Calculated properties

Within r2SCAN meta-GGA, CsCo2P2 (space group I4/mmm, No. 139) is found to have an E_form of -0.59 eV/atom.
A 2D form of 2H-WTe2 (1L) was studied in r2SCAN meta-GGA, where its ionisation energy equals 4.85 eV.
Within GGA-PBEsol, the (001) facet of Cu2InSi (space group P2_1/m, No. 11) (12.5 Å thin film) is found to have a density of electronic states g(E) within roughly 0.2 eV on either side of the Fermi level of 0.357 states/eV per atom.
A neutral Cu vacancy in PdCu4Sb (space group F-43m) (24-atom cell) was studied in GGA-PBEsol, where its density of electronic states g(E) within roughly 0.4 eV on either side of the Fermi level equals 0.439 states/eV per atom.
Within DFT-LDA, the (110) facet of defect wurtzite HC2N3 (11.6 Å thin film) is found to have an EA of 3.85 eV.
Zirconium incorporated on the copper sublattice in orthorhombic SrCuO2 (substitution level 1/8) was studied in PET-OMat-S (machine-learned potential), where its substitution energy E_sub equals -5.27 eV.
Within HSE12, ordered PbS0.8Se0.2 (space group I4/m, No. 87) is found to have a computed energy band gap of 1.02 eV.
Tungsten incorporated on the niobium sublattice (5-fold site) in Ba2Nb5O9 (space group P4/mmm, No. 123) (substitution level 1/10) was studied in DFT-LDA (remark: doubtful: it includes the strain energy of another functional's geometry), where its substitution energy E_sub equals 1.85 eV.